| Formula | Symmetry | Method | Result |
|---|---|---|---|
| Au3RhKC6N6 | No. 149 | r²SCAN | D_calc 4.792 g cm⁻³; average distance from each atom to its closest neighbor 1.466 angstrom; lattice parameter a 6.751 angstrom; unit-cell parameter c 7.806 angstrom; average distance from the Rh site to its 6 nearest neighbors 2.088 angstrom |
| Al4NP2Sb | No. 1 | r²SCAN | D_calc 3.145 g cm⁻³; average distance from each atom to its closest neighbor 2.135 angstrom; lattice parameter a 7.443 angstrom; b 7.599 angstrom; unit-cell parameter c 7.785 angstrom |
| RbSeO4 | P-1 | GGA-PBEsol | D_calc 3.365 g cm⁻³; average distance from each atom to its closest neighbor 1.808 angstrom; lattice parameter a 5.437 angstrom; b 6.083 angstrom; unit-cell parameter c 7.415 angstrom; average distance from the Rb site to its 6 nearest neighbors 2.895 angstrom |
| Hf3N2 | No. 167 | r²SCAN | D_calc 13.63 g cm⁻³; average distance from each atom to its closest neighbor 2.230 angstrom; lattice parameter a 5.556 angstrom; unit-cell parameter c 15.41 angstrom; average distance from the Hf site to its 4 nearest neighbors 2.247 angstrom |